Calculated properties

With r²SCAN, we obtain for the (11-20) surface of HfTaNbC3 (P3m1) (8.0 Å film) a calculated band gap of 0.0 eV.
With r²SCAN+D3(BJ), we obtain for KLaHf2O6 (I-42m) a calculated band gap of 4.6 eV.
Calculations on a freestanding sheet of monoclinic HfPtS4 (#10) (number of layers: 1) with LDA (VWN) (remark: doubtful: the cell's symmetry or starting geometry may have kept it from a lower structure) yield a calculated band gap of 0.8 eV.
Calculations on a freestanding sheet of C2AsPTe with r²SCAN yield a calculated band gap of 0.0 eV.
With optB86b-vdW, we obtain for a (001)-cut slab of In (~7 Å thick, outermost In replaced by Al) a calculated band gap of 0.0 eV.
With HSE06@PBE, we obtain for SnGeSb4Te8 (Cm) (remark: doubtful: the gap is so narrow that the bands may be crossed or inverted) a calculated band gap of 0.1 eV.
Calculations on orthorhombic Sn2ZrGeSi4O16 (#69) with PBEsol yield a calculated band gap of 2.4 eV.
Calculations on cubic ordered GaSb0.25P0.75 (#215) with PBE yield a calculated band gap of 0.3 eV.
With MS2, we obtain for trigonal TaPbSeS (#157) a calculated band gap of 0.0 eV.
Calculations on a (110) film of NaCl (about 8 Å thick, with Li for the outermost Na) with HSE06@PBE yield a calculated band gap of 5.8 eV.
Calculations on orthorhombic InGa2PAs2 (#44) with HSE06@PBE yield a calculated band gap of 1.1 eV.
Calculations on Pd3IrCo6 (Pm) with RPBE yield a calculated band gap of 0.0 eV.
With LDA, we obtain for cubic Na2CdSi (#216) a calculated band gap of 0.0 eV.
In the lab, bulk Ti (P63/mmc) shows a band gap of 0 eV (a metal, no gap). Calculations on the (11-20) face of α-Ti (#194) (thickness t = 10.3 Å) with LDA yield a calculated band gap of 0.0 eV.
Experiment gives bulk Bi (R-3m) a smallest direct gap of 0.01 eV (semimetal, gap at L point, approximate). Calculations on the (0001) surface of rhombohedral Bi (R-3m) (11.6 Å film) with PBEsol yield a calculated band gap of 0.0 eV.
Calculations on the (110) face of half-Heusler NbRuSb (thickness t = 8.7 Å) with HSE06@PBE yield a calculated band gap of 0.5 eV.
Calculations on tetragonal Nb4CrN5 (#139) with HSE03 (remark: not the ground state) yield a calculated band gap of 0.0 eV.
With PBE, we obtain for orthorhombic IrSbS (#31) a calculated band gap of 0.5 eV.
With B3LYP, we obtain for Cs2TiBrICl4 (I4mm) a calculated band gap of 2.5 eV.
With PBE, we obtain for NaLiNb2O6 (R3) a calculated band gap of 3.2 eV.
Calculations on the (010) face of monoclinic ordered MgSe0.25Te0.75 (#8) (thickness t = 11.3 Å) with HSEsol yield a calculated band gap of 3.2 eV.
With PBE+D3(BJ), we obtain for a freestanding sheet of monoclinic ordered SnS0.5Se1.5 (#11) (2L) a calculated band gap of 0.7 eV.
When CsCl (Pm-3m) is measured, the band gap is 8.3 eV. Calculations on α-CsCl with r²SCAN yield a calculated band gap of 5.9 eV.
Calculations on the (010) face of monoclinic RhSi (#14) (thickness t = 9.2 Å) with SCAN yield a calculated band gap of 0.0 eV.